DFT results

crystal; case; method; potential energy increase ΔU with respect to the ideal lattice after 7.97 fs [eV]; potential energy increase ΔU with respect to the ideal lattice after 10.77 fs [eV]; potential energy increase ΔU with respect to the ideal lattice after 16.46 fs [eV]; potential energy increase ΔU with respect to the ideal lattice after 25.39 fs [eV]; potential energy increase ΔU with respect to the ideal lattice after 35.35 fs [eV]; potential energy increase ΔU with respect to the ideal lattice after 51.97 fs [eV]
Sb2 Te3; Te PKA, tetradymite structure, bonded to 6 Sb, 140-atom cell at 0 K, at r2SCAN+rVV10's lattice, kicked along [-0.35 1 -0.65 0.03], 36° from pointing at a bonded neighbour, on a line that passes 0.9 Å from the Te atom 4.2 Å ahead, one trajectory after a recoil of 10.9 eV; r2SCAN molecular dynamics; 0.22; 0.41; 0.99; 2.46; 4.34; 5.39